We ran r2SCAN+rVV10 on pyridine adsorbed on α-cristobalite SiO2(101) with 2.4 OSiMe3 and 2.4 OH per nm² (associative (non-dissociative) adsorption at 0.61 nm⁻²) (remark: one of several forms of this termination) and found that its net Bader charge on the adsorbate is 0.07 e and its vacuum level shift on adsorption is -0.54 eV.
When B on C's site next to B on C's site in 4H-SiC in P63mc (4H polytype, charge -1, spin 1/2, on the quasi-cubic site of C and the quasi-cubic site of C, about Cs symmetry, nucleus: B with 4 Si at 1.92 to 1.96 Å, part of the defect and with the most spin, mean of 2 alike) is calculated with DD-PBE0 on HSE06 geometries, the isotropic ¹¹B hyperfine coupling a is 19.7 MHz, the axial ¹¹B hyperfine coupling b (A∥ = a + 2b) is 16.2 MHz, the quadrupole coupling eQVzz/h of ¹¹B is 1.37 MHz and the net spin on the atom (in its Voronoi cell) is 0.225 electrons.
We ran ωB97M-V/SMD//B3LYP-D4 on the aqueous oxidation of the Si-H bond of Si(GeH3)(SiH3)2-H (a cluster model of SiGe) by H2O2 (3 further explicit waters, etchant at 1 mol/L, one-step oxidation) (remark: this method missed its lab check; the change with temperature is unreliable; B3LYP-D4 and ωB97M-V disagree, so the saddle may be misplaced; probably too high, as this functional overestimates saddles with a long O-O bond) and found that its Gibbs energy barrier at 80 °C (largest rise from the reactants or any minimum reached first) is 190.6 kJ/mol and its log10 of the Eyring rate per bond in s⁻¹ (80 °C, 1 mol/L of etchant) is -15.3.
When the gas-phase DEA channel Nb(NH₂)₂ + e⁻ → Nb(NH₂)⁻ + NH₂ is calculated with B2GP-PLYP-D3(BJ)//ωB97X-D3(BJ) (remark: not checked against measurements; spin-contaminated), the thermochemical threshold energy at 0 K is 3.56 eV.
We ran optB88-vdW//rev-vdW-DF2 on the reaction C2H4* → 2 CH2* on Mo/N-terminated β-Mo2N(001) (remark: the same calculation in rev-vdW-DF2 missed its lab check) and found that its activation barrier from the adsorbed reactant is 1.46 eV and its energy of the transition state relative to the gas-phase reactant is 0.05 eV.
We ran r2SCAN-D4//ωB97X-D3(BJ) on gaseous WH2Cl2⁻ (quartet, anion of: dichlorodihydridotungsten) (remark: the doublet is spin-contaminated, so the true gap may differ much) and found that its electronic energy of the doublet relative to the quartet is 0.37 eV.
When aluminum at an interstitial site in cubic diamond (carbon) (q = +2, 1 unpaired spin) is calculated with r²SCAN, the distance from Al to C (the nearest C) is 1.70 Å, the stretching force constant between Al and C (the nearest C) is 31.9 eV/Å², the distance from Al to C (the 2nd nearest C) is 1.74 Å, the stretching force constant between Al and C (the 2nd nearest C) is 30.3 eV/Å², the distance from Al to C (the 3rd nearest C) is 1.79 Å and the stretching force constant between Al and C (the 3rd nearest C) is 21.0 eV/Å².
We ran TASK on r2SCAN+rVV10 geometries on the Rh(001)/P4mm-KNbO₃(001)/Rh(001) junction in short circuit (17 cation planes thick, ending in KO, fcc Rh strained to fit the film, abrupt single-domain model) (remark: the same calculation in HSE06 missed its lab check; a band edge is near the Fermi level in r2SCAN+rVV10, so carriers may spill into the film) and found that its electron barrier (interface that the polarization points away from) is 1.03 eV, its electron barrier (interface that the polarization points toward) is 0.32 eV, its hole barrier (interface that the polarization points away from) is 1.41 eV and its hole barrier (interface that the polarization points toward) is 2.12 eV.